First-principles data

r2SCAN+rVV10 predicts that the etch step (*O)2SiF2 + HF(g) + HF(g) → (*O)SiF3 + *OH + HF(g) (HF breaking the Si-O back bond, with a second HF as the proton's relay) on hydroxylated α-quartz SiO2(0001) surface with a geminal silanol density of 9.7 OH/nm² (1.44 nm² cell) (remark: the saddle covers only a later part of the step) has a Bader atomic charge of the reacting oxygen atom in the transition-state structure of -1.54 e and a Bader atomic charge of the reacting silicon atom in the transition-state structure of 3.38 e.